With r2SCAN+rVV10, we obtain for GeCl$_2$ (germanium(II) chloride) (Pnma, No. 62) a volumetric mass density of 3.16 g cm⁻³, an energy relative to the most stable decomposition products of 36 meV/atom and a cohesive energy per atom of 3.15 eV per atom.
Calculations on SrPd$_2$Be$_2$ (I4/mmm, No. 139) (wavelength: 633, thickness: 10) with PBEsol, for the best-conducting or the mean polarisation yield a lowest plasmon energy (best-conducting or mean polarization) of 6.70 eV.